Crystal & Method & Hole barrier from the first layer into the second [eV] & Calculated first layer's gap [eV] & Calculated second layer's gap [eV] \\
\hline
LaScO3/La0.5Y0.5Sc0.75In0.25O3 on LaScO3(001) & a dielectric-dependent hybrid + spin-orbit coupling & 0.047 & 6.168 & 6.455 \\